Computed values

Mg6In2N [P4/mmm] / DFT (r2SCAN) / formation energy per atom: -0.31 eV/atom
cobalt gallium germanide Co5Ga4Ge [P212121] / DFT (r2SCAN) / formation energy per atom: -0.12 eV/atom
V2O3(SO4)2 [P21/c] / DFT (r2SCAN) / formation energy per atom: -1.86 eV/atom
NaSr3SiS3 [Pban] / DFT (r2SCAN) / formation energy per atom: -1.84 eV/atom
CoNi3Pd2 intermetallic [C2/m] / DFT (r2SCAN) / formation energy per atom: 0.06 eV/atom
aluminum tantalum selenide AlTa9Se19 [Cm] / r2SCAN+D4 / formation energy per atom: -0.83 eV/atom
HfGe4O10 [C2/m] / DFT (r2SCAN) / formation energy per atom: -2.14 eV/atom
Li3Ag2Sc3In2O10 [P-3m1] / DFT (r2SCAN) / formation energy per atom: -2.41 eV/atom
ZnSiAs2 [Pmc21] / DFT (r2SCAN) / formation energy per atom: -0.25 eV/atom [experimental value: ZnSiAs2 (I-42d): formation enthalpy -92.9 kJ/mol]
CoS2 [P42/nmc] / r2SCAN+rVV10 / formation energy per atom: -0.02 eV/atom [experimental value: CoS2 (Pa-3): formation enthalpy -33.5 kcal/mol (298 K)]
Sc3In3Se4S2 [Cmcm] / r2SCAN+rVV10 / formation energy per atom: -1.42 eV/atom
Ti2TcAl intermetallic [Pmma] / DFT (r2SCAN) / formation energy per atom: -0.57 eV/atom